RuPt2 in Cmcm | r²SCAN | nearest neighbours (Ru–Ru): 2.67 Å | nearest neighbours (Ru–Pt): 2.69 Å | nearest neighbours (Pt–Pt): 2.71 Å
Pd13P2 in P-1 | r²SCAN | states at the Fermi level per eV per atom of its element (Pd 4d): 0.36 | states at the Fermi level per eV per atom of its element (P 3p): 0.28
Hf2Ni3As3 in Pnma | r²SCAN | mean Bader basin volume (Hf): 13.7 Å³ | mean Bader basin volume (Ni): 11.9 Å³ | mean Bader basin volume (As): 19.2 Å³
AuGaS2 in Fdd2 | r²SCAN | mean Bader charge (Au): 0.17 e | mean Bader charge (Ga): 1.31 e | mean Bader charge (S): -0.74 e
Cs4OCl2 in C2/m | r2SCAN+rVV10 | formation energy: -1.83 eV/atom
Sc6Ge2SiTe3 in C2/m | r²SCAN | absorption of a small sphere in water (400 to 700 nm): 14 μm²/μm³ | absorption of a small sphere in water (700 to 1350 nm): 4.7 μm²/μm³
LaPtSnH2 in P6_3/mmc | r²SCAN | absorption of a small sphere in water (400 to 700 nm): 17 μm²/μm³ | absorption of a small sphere in water (700 to 1350 nm): 11 μm²/μm³
NaWF6 in P-1 | r2SCAN+U+rVV10 | hole density of states mass: 26 m_e | effective density of valence states at 300 K: 3.3e+21 per cm³
Co2NiZnC in P4/mmm | r²SCAN | plasma frequency: 1.46 eV | rms Fermi velocity: 2.39 ×10⁵ m/s | resistivity times mean free path: 75.4 ×10⁻¹⁶ Ω m² | lowest plasma frequency: 1.33 eV | highest plasma frequency: 1.52 eV | resistivity times mean free path along best axis: 63.0 ×10⁻¹⁶ Ω m²
ScNb2Rh9 in P4/mmm | r²SCAN | colour CIELAB (L*): 83 | colour CIELAB (a*): 4 | colour CIELAB (b*): 1 | colour CIELAB (C*): 4
PrPd2Ge in Pnma | r²SCAN | colour CIELAB (L*): 78 | colour CIELAB (a*): -1 | colour CIELAB (b*): 8 | colour CIELAB (C*): 8
Na2MgSnSe4 in C2 | HSE06 | calculated band gap: 2.36 eV